First-principles data

crystal	symmetry	functional	result
Ac2ZnFeO6	No. 12	r2SCAN+U	ρλ along the worst axis 52.0 ×10⁻¹⁶ Ω m²; spin polarization of the current 100 %
PbRe2O6	R-3m	r2SCAN	ρλ along the worst axis 143 ×10⁻¹⁶ Ω m²
Pd8Al	No. 139	r2SCAN	ρλ along the worst axis 7.94 ×10⁻¹⁶ Ω m²
Y4SiPS2	No. 10	r2SCAN	ρλ along the worst axis 26.5 ×10⁻¹⁶ Ω m²
Sc2FePt9	No. 123	r2SCAN	ρλ along the worst axis 17.2 ×10⁻¹⁶ Ω m²; spin polarization of the current 17 %
CaScMg	No. 129	r2SCAN	ρλ along the worst axis 227 ×10⁻¹⁶ Ω m²
Sr2Cu4AuGe3	No. 115	r2SCAN	ρλ along the worst axis 42.7 ×10⁻¹⁶ Ω m²
Sr2NiAuP2	No. 187	r2SCAN	ρλ along the worst axis 938 ×10⁻¹⁶ Ω m²
Sc3Zn2In4	No. 12	r2SCAN	ρλ along the worst axis 19.5 ×10⁻¹⁶ Ω m²
Sr2RhPt3	No. 166	r2SCAN	ρλ along the worst axis 20.1 ×10⁻¹⁶ Ω m²
Rh2Sn3	P63/mmc	r2SCAN	ρλ along the worst axis 26.0 ×10⁻¹⁶ Ω m²
Zr5CuAl2	Pbam	r2SCAN	ρλ along the worst axis 28.9 ×10⁻¹⁶ Ω m²
Ta2MnB2	No. 71	r2SCAN	ρλ along the worst axis 22.9 ×10⁻¹⁶ Ω m²
Ir4ZnB3	No. 47	r2SCAN	ρλ along the worst axis 29.4 ×10⁻¹⁶ Ω m²
Hf3Cu4Ge2	No. 189	r2SCAN	ρλ along the worst axis 30.6 ×10⁻¹⁶ Ω m²
La2NiS	No. 63	r2SCAN	ρλ along the worst axis 51.4 ×10⁻¹⁶ Ω m²
SrAgGa	C2/m	r2SCAN	ρλ along the worst axis 44.2 ×10⁻¹⁶ Ω m²
V2CAs	No. 194	r2SCAN	ρλ along the worst axis 13.4 ×10⁻¹⁶ Ω m²
Pt2TiSn	Cmcm	r2SCAN	ρλ along the worst axis 24.9 ×10⁻¹⁶ Ω m²
CaLa2YRu	No. 123	r2SCAN	ρλ along the worst axis 20.5 ×10⁻¹⁶ Ω m²
Li2PaCoH8	No. 10	r2SCAN	ρλ along the worst axis 75.9 ×10⁻¹⁶ Ω m²; spin polarization of the current 84 %
MnNi2Ir	No. 123	r2SCAN	ρλ along the worst axis 8.01 ×10⁻¹⁶ Ω m²; spin polarization of the current 27 %
Sc5ZrP6	No. 12	r2SCAN	ρλ along the worst axis 29.5 ×10⁻¹⁶ Ω m²
Ti3ON	No. 161	r2SCAN	ρλ along the worst axis 15.8 ×10⁻¹⁶ Ω m²
Fe2CoAl2B2	No. 65	r2SCAN	ρλ along the worst axis 32.0 ×10⁻¹⁶ Ω m²
La3Ni2Ga2	No. 57	r2SCAN	ρλ along the worst axis 50.1 ×10⁻¹⁶ Ω m²
Sc4P2SeS	No. 119	r2SCAN	ρλ along the worst axis 23.8 ×10⁻¹⁶ Ω m²
TaNb2Ru3	No. 51	r2SCAN	ρλ along the worst axis 57.6 ×10⁻¹⁶ Ω m²
La6Ge2AsSe3	C2/m	r2SCAN+rVV10	ρλ along the worst axis 51.3 ×10⁻¹⁶ Ω m²
K3(CO3)2	No. 58	r2SCAN	ρλ along the worst axis 262 ×10⁻¹⁶ Ω m²; spin polarization of the current -100 %
LiSr2Pd4As3	No. 115	r2SCAN	ρλ along the worst axis 36.4 ×10⁻¹⁶ Ω m²
V2W6Mo	P-3m1	r2SCAN	ρλ along the worst axis 10.5 ×10⁻¹⁶ Ω m²